compound  symmetry  theory  remark  relative energy vs. the Pbcm polymorph [meV/atom]
sodium hydrosulfide  #11  PET-OMAD-S+D3(BJ) (machine-learned potential)  -  -7.09
α-lead(II) oxide  -  SevenNet-l3i5 (machine-learned potential)  doubtful: it includes the strain energy of another functional's geometry  -15.19